| compound | symmetry | case | functional | remark | result |
|---|---|---|---|---|---|
| Mg2Cd3HgS6 | Cm | - | hybrid DFT (HSE06) | - | theoretical max. energy gap near EF 2.370 eV; theoretical electronic gap between occupied and empty levels 2.370 eV |
| monoclinic Sc4Y2O9 | Cm, no. 8 | neutral native O interstitial, periodic cell with 30 atoms | hybrid DFT (HSE06) | - | theoretical max. energy gap near EF 5.070 eV; theoretical electronic gap between occupied and empty levels 5.070 eV |
| rhombohedral NiBa3O4 | R-3c, no. 167 | Ni-site Nb, substitution level 1/4 | DFT-PBEsol | - | theoretical max. energy gap near EF 0.578 eV |
| rhombohedral AuFeSr2O6 | R-3, no. 148 | Sr-site Ca, substitution level 1/6 | hybrid DFT (HSE06) | not the ground state | theoretical max. energy gap near EF 1.334 eV; theoretical electronic gap between occupied and empty levels 1.334 eV; total magnetization of the cell 15 μB; highest spin moment of any atom 4.119 μB |